DFT results

Crystal	Symmetry	Case	Functional	Energy of cleavage [J m-2]
SiH	P-3m1	ultrathin sheet, 4 layers thick	rev-vdW-DF2	0.21
VSe2	P-3m1	ultrathin sheet, 5 layers thick	r2SCAN+D3(BJ)	0.48
Sn3Ge5S4Se4	Pm	ultrathin sheet, 2 layers thick	rev-vdW-DF2	0.51
WMoO6	Pm	ultrathin sheet, 2 layers thick	rev-vdW-DF2	0.32